Calculated properties

According to CCSD(T)//ωB97X-D3(BJ), the gas-phase dissociation TaCl4(SMe) → TaCl4 + SMe (remark: not checked against measurements) has a bond dissociation energy (BDE) at 0 K of 2.79 eV.
At the B2GP-PLYP-D3(BJ)//ωB97X-D3(BJ) level, the gas-phase dissociation PtCl2(cod) → PtCl(cod) + Cl (cod: 1,5-cyclooctadiene) (remark: not checked against measurements) shows a bond dissociation energy (BDE) at 0 K of 3.71 eV.
According to r2SCAN-D4//ωB97X-D3(BJ), the gas-phase dissociation SbCl3(PMe3) → SbCl2(PMe3) + Cl (remark: not checked against measurements) has a bond dissociation energy (BDE) at 0 K of 3.35 eV.
At the r2SCAN-D4//ωB97X-D3(BJ) level, the gas-phase dissociation AsMe2(NEt2) → AsMe(NEt2) + CH3 (remark: not checked against measurements) shows a bond dissociation energy (BDE) at 0 K of 2.31 eV.
According to r2SCAN-D4//ωB97X-D3(BJ), loss of the hfac ligand from gas-phase GeCl3(hfac) to give GeCl3 (hfac: hexafluoroacetylacetonato) (remark: not checked against measurements) has a bond dissociation energy (BDE) at 0 K of 2.72 eV.